Simulation summary

| Compound | System | Theory | Result |
|---|---|---|---|
| single gas-phase pair of neutral Si and Pd atoms | different orbitals for different spins, lowest state found | scalar-relativistic r2SCAN | total spin squared ⟨S²⟩ at an interatomic distance of 0.2 Å 0.00; total spin squared ⟨S²⟩ at an interatomic distance of 0.25 Å 0.00; total spin squared ⟨S²⟩ at an interatomic distance of 0.3 Å 0.00; total spin squared ⟨S²⟩ at an interatomic distance of 0.35 Å 2.01; total spin squared ⟨S²⟩ at an interatomic distance of 0.4 Å 2.01; total spin squared ⟨S²⟩ at an interatomic distance of 0.45 Å 2.01 |
| single gas-phase pair of neutral Se and W atoms | different orbitals for different spins, lowest state found | scalar-relativistic r2SCAN | total spin squared ⟨S²⟩ at an interatomic distance of 0.35 Å 0.00; total spin squared ⟨S²⟩ at an interatomic distance of 0.4 Å 2.01; total spin squared ⟨S²⟩ at an interatomic distance of 0.45 Å 2.00; total spin squared ⟨S²⟩ at an interatomic distance of 0.5 Å 0.00; total spin squared ⟨S²⟩ at an interatomic distance of 0.6 Å 0.00; total spin squared ⟨S²⟩ at an interatomic distance of 0.7 Å 0.00 |
| single gas-phase pair of neutral Ag and Au atoms | different orbitals for different spins, lowest state found | scalar-relativistic r2SCAN | total spin squared ⟨S²⟩ at an interatomic distance of 0.4 Å 2.01; total spin squared ⟨S²⟩ at an interatomic distance of 0.45 Å 2.04; total spin squared ⟨S²⟩ at an interatomic distance of 0.5 Å 2.01; total spin squared ⟨S²⟩ at an interatomic distance of 0.6 Å 0.00; total spin squared ⟨S²⟩ at an interatomic distance of 0.7 Å 0.00; total spin squared ⟨S²⟩ at an interatomic distance of 0.8 Å 0.00 |
| single gas-phase pair of neutral Ar and Kr atoms | different orbitals for different spins, lowest state found | scalar-relativistic r2SCAN | total spin squared ⟨S²⟩ at an interatomic distance of 1.8 Å 0.00; total spin squared ⟨S²⟩ at an interatomic distance of 2 Å 0.00; total spin squared ⟨S²⟩ at an interatomic distance of 2.2 Å 0.00; total spin squared ⟨S²⟩ at an interatomic distance of 2.4 Å 0.00; total spin squared ⟨S²⟩ at an interatomic distance of 2.6 Å 0.00; total spin squared ⟨S²⟩ at an interatomic distance of 2.8 Å 0.00 |
| single gas-phase pair of neutral Ti and V atoms | different orbitals for different spins, lowest state found | scalar-relativistic r2SCAN | total spin squared ⟨S²⟩ at an interatomic distance of 0.2 Å 0.76; total spin squared ⟨S²⟩ at an interatomic distance of 0.25 Å 0.76; total spin squared ⟨S²⟩ at an interatomic distance of 0.3 Å 0.77; total spin squared ⟨S²⟩ at an interatomic distance of 0.35 Å 0.77; total spin squared ⟨S²⟩ at an interatomic distance of 0.4 Å 0.77; total spin squared ⟨S²⟩ at an interatomic distance of 0.45 Å 0.77 |
| single gas-phase pair of neutral Li and Pb atoms | different orbitals for different spins, lowest state found | scalar-relativistic r2SCAN | total spin squared ⟨S²⟩ at an interatomic distance of 0.9 Å 0.75; total spin squared ⟨S²⟩ at an interatomic distance of 1 Å 0.75; total spin squared ⟨S²⟩ at an interatomic distance of 1.1 Å 0.75; total spin squared ⟨S²⟩ at an interatomic distance of 1.2 Å 0.75; total spin squared ⟨S²⟩ at an interatomic distance of 1.3 Å 0.75; total spin squared ⟨S²⟩ at an interatomic distance of 1.4 Å 0.75 |
| single gas-phase pair of neutral K and Pb atoms | different orbitals for different spins, lowest state found | scalar-relativistic r2SCAN | total spin squared ⟨S²⟩ at an interatomic distance of 1.3 Å 0.76; total spin squared ⟨S²⟩ at an interatomic distance of 1.4 Å 0.76; total spin squared ⟨S²⟩ at an interatomic distance of 1.5 Å 0.76; total spin squared ⟨S²⟩ at an interatomic distance of 1.6 Å 0.76; total spin squared ⟨S²⟩ at an interatomic distance of 1.8 Å 0.75; total spin squared ⟨S²⟩ at an interatomic distance of 2 Å 0.75 |
| an isolated pair of neutral B and Al atoms | lowest electronic state found, spin-unrestricted | scalar-relativistic r2SCAN | total spin squared ⟨S²⟩ at an interatomic distance of 0.3 Å 2.02; total spin squared ⟨S²⟩ at an interatomic distance of 0.35 Å 2.02; total spin squared ⟨S²⟩ at an interatomic distance of 0.4 Å 2.01; total spin squared ⟨S²⟩ at an interatomic distance of 0.45 Å 2.01; total spin squared ⟨S²⟩ at an interatomic distance of 0.5 Å 2.01; total spin squared ⟨S²⟩ at an interatomic distance of 0.6 Å 2.01 |
| an isolated pair of neutral I and W atoms | lowest electronic state found, spin-unrestricted | scalar-relativistic r2SCAN | total spin squared ⟨S²⟩ at an interatomic distance of 0.4 Å 0.76; total spin squared ⟨S²⟩ at an interatomic distance of 0.45 Å 1.09; total spin squared ⟨S²⟩ at an interatomic distance of 0.5 Å 1.75; total spin squared ⟨S²⟩ at an interatomic distance of 0.6 Å 0.75; total spin squared ⟨S²⟩ at an interatomic distance of 0.7 Å 0.77; total spin squared ⟨S²⟩ at an interatomic distance of 0.8 Å 0.76 |
| single gas-phase pair of neutral Cs and W atoms | different orbitals for different spins, lowest state found | scalar-relativistic r2SCAN | total spin squared ⟨S²⟩ at an interatomic distance of 0.9 Å 0.76; total spin squared ⟨S²⟩ at an interatomic distance of 1 Å 0.76; total spin squared ⟨S²⟩ at an interatomic distance of 1.1 Å 0.76; total spin squared ⟨S²⟩ at an interatomic distance of 1.2 Å 3.76; total spin squared ⟨S²⟩ at an interatomic distance of 1.3 Å 3.77; total spin squared ⟨S²⟩ at an interatomic distance of 1.4 Å 3.76 |
| single gas-phase pair of neutral Be and Ar atoms | different orbitals for different spins, lowest state found | scalar-relativistic r2SCAN | total spin squared ⟨S²⟩ at an interatomic distance of 2.2 Å 0.00; total spin squared ⟨S²⟩ at an interatomic distance of 2.4 Å 0.00; total spin squared ⟨S²⟩ at an interatomic distance of 2.6 Å 0.00; total spin squared ⟨S²⟩ at an interatomic distance of 2.8 Å 0.00; total spin squared ⟨S²⟩ at an interatomic distance of 3 Å 0.00; total spin squared ⟨S²⟩ at an interatomic distance of 3.25 Å 0.00 |
| an isolated pair of neutral Mg and I atoms | lowest electronic state found, spin-unrestricted | scalar-relativistic r2SCAN | total spin squared ⟨S²⟩ at an interatomic distance of 1.1 Å 0.75; total spin squared ⟨S²⟩ at an interatomic distance of 1.2 Å 0.75; total spin squared ⟨S²⟩ at an interatomic distance of 1.3 Å 0.75; total spin squared ⟨S²⟩ at an interatomic distance of 1.4 Å 0.75; total spin squared ⟨S²⟩ at an interatomic distance of 1.5 Å 0.75; total spin squared ⟨S²⟩ at an interatomic distance of 1.6 Å 0.75 |
| single gas-phase pair of neutral H and Pb atoms | different orbitals for different spins, lowest state found | scalar-relativistic r2SCAN | total spin squared ⟨S²⟩ at an interatomic distance of 0.7 Å 3.75; total spin squared ⟨S²⟩ at an interatomic distance of 0.8 Å 3.75; total spin squared ⟨S²⟩ at an interatomic distance of 0.9 Å 0.75; total spin squared ⟨S²⟩ at an interatomic distance of 1 Å 0.75; total spin squared ⟨S²⟩ at an interatomic distance of 1.1 Å 0.75; total spin squared ⟨S²⟩ at an interatomic distance of 1.2 Å 0.75 |
| single gas-phase pair of neutral C and Ni atoms | different orbitals for different spins, lowest state found | scalar-relativistic r2SCAN | total spin squared ⟨S²⟩ at an interatomic distance of 0.35 Å 2.04; total spin squared ⟨S²⟩ at an interatomic distance of 0.4 Å 2.03; total spin squared ⟨S²⟩ at an interatomic distance of 0.45 Å 2.03; total spin squared ⟨S²⟩ at an interatomic distance of 0.5 Å 2.26; total spin squared ⟨S²⟩ at an interatomic distance of 0.6 Å 2.00; total spin squared ⟨S²⟩ at an interatomic distance of 0.7 Å 2.00 |
| single gas-phase pair of neutral Ne and Sr atoms | different orbitals for different spins, lowest state found | scalar-relativistic r2SCAN | total spin squared ⟨S²⟩ at an interatomic distance of 0.5 Å 1.00; total spin squared ⟨S²⟩ at an interatomic distance of 0.6 Å 1.00; total spin squared ⟨S²⟩ at an interatomic distance of 0.7 Å 2.00; total spin squared ⟨S²⟩ at an interatomic distance of 0.8 Å 2.00; total spin squared ⟨S²⟩ at an interatomic distance of 0.9 Å 0.00; total spin squared ⟨S²⟩ at an interatomic distance of 1 Å 0.00 |
| single gas-phase pair of neutral B and Cd atoms | different orbitals for different spins, lowest state found | scalar-relativistic r2SCAN | total spin squared ⟨S²⟩ at an interatomic distance of 0.4 Å 0.76; total spin squared ⟨S²⟩ at an interatomic distance of 0.45 Å 0.76; total spin squared ⟨S²⟩ at an interatomic distance of 0.5 Å 3.75; total spin squared ⟨S²⟩ at an interatomic distance of 0.6 Å 0.76; total spin squared ⟨S²⟩ at an interatomic distance of 0.7 Å 0.76; total spin squared ⟨S²⟩ at an interatomic distance of 0.8 Å 0.76 |